amorphous-phase As2Se3, reaction As-As + H2 → As-H + H-As of one molecule with one As-As bond, one 2.54 Å As–As bond picked for a low transition state, attacked As bonded to 2 Se and 1 As, leaving As bonded to 2 Se and 1 As at 84° and 99° to the bond
functional: PBE0-D3(BJ) on r2SCAN+rVV10 geometries
remark: a learned potential made the glass
calculated Eg(Γ) before the molecule arrives: 2.58 eV
calculated Γ–Γ gap of the periodic cell at the reactant-complex geometry: 2.56 eV
calculated Eg(Γ) of the product cell: 2.58 eV